unfunctionalized RuAl(110), ordered monolayer of the sulfonic acid C8H18O3S (R-SO3H → RSO3* + ½ H2, R = octyl), grafting density 3.99 molecules/nm², 1 per simulation cell
functional: optB88-vdW on rev-vdW-DF2 geometries
remark: this kind of calculation missed its lab check; r2SCAN+rVV10's magnetism here may be an artefact; such changes were mostly too negative; noisy by about 0.05 eV
work function change upon coating: -0.60 eV

OH adsorbed on Ir(211) precovered with 1.6 hfac per nm², 1.82 nm² cell, hfac: hexafluoroacetylacetonate
functional: RPBE//rev-vdW-DF2
remark: the same calculation in rev-vdW-DF2 missed its lab check on clean surfaces
E_form using H2O gas and H2 gas as references: -0.24 eV

gas-phase reaction between B(CH3)3 and CF3 yielding B(CH2)(CH3)2 and CHF3 by abstraction
functional: PW6B95-D3(BJ)//ωB97X-D3(BJ)
remark: the same calculation in ωB97M-V missed its lab check on activation energies
enthalpy barrier at 298 K with respect to the free reactants on the doublet potential energy surface: 22.3 kJ mol⁻¹

rutile SnO2 (space group P42/mnm), Zn on Sn's site, charge +2, spin 2, about C2v symmetry, nucleus: Sn with 6 O at 2.02 to 2.19 Å, 3.72 Å from the atom with the most spin, mean of 4 alike
functional: r2SCAN on HSE06 geometries
remark: a lower, rearranged state exists
Voronoi spin population of the atom: -0.007 electrons

Rh(CH2CHCH2)/RhSi(011) (MnP-type, b < a < c setting, Si-terminated) with 6.3 Cl/nm² preadsorbed, simulation cell of 1.58 nm² in the surface plane
functional: r2SCAN+rVV10//rev-vdW-DF2
remark: the same calculation in rev-vdW-DF2 missed its lab check on clean surfaces
E_form (ref. Rh(s), CH4(g), H2(g)): 2.47 eV
change in adsorption energy relative to the clean surface (positive = weaker binding): 0.18 eV

polar orthorhombic (Pca21) Hf0.5Zr0.5O2 with Si on 3.12% of the cation sites and Ce on 3.12% of the cation sites, stress-free, one quasi-random Hf15Zr15SiCeO64 cell, uniform polarization reversal through the tetragonal structure
functional: r2SCAN+rVV10
remark: the tetragonal structure is distorted
volume per cation at the transition state: 33.86 Å^3
calculated band gap Eg (at the transition state): 2.39 eV

iridium silicide IrSi (space group #62), antimony atom occupying an iridium lattice site, chemical-potential range limited by precipitation of the pure elements or by vacancies forming spontaneously, without other compounds as competing phases
functional: PBEsol on r2SCAN geometries
remark: not checked against measurements
defect formation energy of dissolved Sb, Ir-rich chemical potentials, bulk Sb reference: 3.17 eV
defect formation energy of dissolved Sb, Si-rich chemical potentials, bulk Sb reference: 1.72 eV

N on O's site near the interface of amorphous HfO2 on amorphous InGa3Zn2O8, 1.1 Å into the amorphous HfO2 from interface 1, at a site bonded to 3 Hf
functional: HSE06
remark: one site in one model; includes a wider rearrangement of the stack; not converged with the cell's size; this method missed its lab check
thermodynamic transition level ε(+4/-1) relative to the valence band maximum of amorphous HfO2: 1.96 eV
EC − Et (+4/-1, a-HfO2): 3.60 eV

SiO2 on the polar faces of GaN, Ga atom (bonded to 1 O at 1.89 Å and 3 N at 1.89 to 1.95 Å; bonded to the added O; 1.5 Å into the GaN from the interface at the N face (000-1) of GaN) at an N dangling bond (backed by three Ga) with O in place of the N (charge 0; 1.1 Å into the GaN from the interface at the N face (000-1) of GaN) in a stack
functional: r2SCAN ΔSCF on HSE06 geometries
remark: atoms' shifts narrowly missed their lab check; one small model of the interface
Ga 2p BE shift vs. the same atom without the defect: 0.20 eV

intermetallic Os2Al3 (space group #139), isolated 0.71 nm thick (001) slab, 5 atomic planes, Al termination top and bottom, bulk-truncated d12(Al–Os) = 1.26 Å, 300 K, I ∥ [110]
functional: PBEsol + non-self-consistent spin-orbit coupling on rescaled r2SCAN geometries
remark: not checked against measurements
ballistic-limit G/W: 4.29 G₀/nm
Sharvin conductance per unit cross section GSh/A: 0.469 ×10¹⁵ S/m²
(G_bal/A)/(G_bal/A)_bulk: 0.847
conductivity normalised by its bulk value at the same constant τ: 1.19

near-interface Si dangling bond backed by three O, SiO2 on Si(110), 4.3 Å into the amorphous SiO2 from interface 2, total charge 0, reaction: Si-H + HF → Si-F + H2
functional: RPBE
remark: one path at one site in one model; the reactants have a lower arrangement; not checked against measurements
ΔEIS relative to a lone neutral passivated DB and HF gas: 0.58 eV

bare GaN(10-10), reaction AsH3(g) → AsH2* + H* (dissociative adsorption; AsH2 goes to the Ga atom and H to the N atom) at two top atoms that face each other across a trough (bare Ga and bare N), 1.32 nm² slab cell
functional: r2SCAN+rVV10
q_Bader of the reacting Ga atom at the TS: 1.53 e
q_Bader of the reacting N atom at the TS: -1.57 e
q_Bader of the reacting As atom at the TS: 0.51 e
q_Bader of the reacting H atom at the TS: 0.03 e

gas-phase abstraction Ir(EtCp)(CO)2 + O → Ir(cyclo[C(CHCH3)CHCHCHCH])(CO)2 + OH
functional: ωB97X-D3(BJ)
S(TS) − S(separated reactants) at 298 K and 1 bar on the triplet path: -129.9 J/(mol K)
vibrational zero-point energy of the triplet transition state relative to that of the isolated reactants: -14.0 kJ mol⁻¹

CCHCHCHC(a) → CHCHCHC(a) + C(a) on the platinum (111) surface
functional: RPBE//rev-vdW-DF2
remark: not checked against measurements
ΔrE for separately adsorbed species: 0.83 eV

NH2/NH-terminated β-Si3N4(0001) (6.0 NH2 nm⁻², 6.0 NH nm⁻²), band of the Si-N stretch of NH2 bonded to Si (mixed with the motion of the slab's own bonds; 2 modes per cell) at the reacting site after the step N-H* + Ru(EtCp)(dmpd) → N-Ru(EtCp)* + Hdmpd (dmpd = 2,4-dimethylpentadienyl), lateral cell size 1.5 nm²
functional: rev-vdW-DF2
remark: such values missed their lab check in r2SCAN+rVV10; the product may have lower forms
harmonic band position averaged over modes with intensities as weights: 834 cm⁻¹

amorphous InGaZnO_x (In/Ga/Zn molar ratio 2/1/3), In atom (bonded to 5 O at 2.10 to 2.28 Å), no defects, quench #7
functional: LAK on r2SCAN geometries
remark: such values missed their lab check, which had only other elements; a learned potential made the glass
¹¹⁵In NMR quadrupolar coupling parameter C_Q: 176 MHz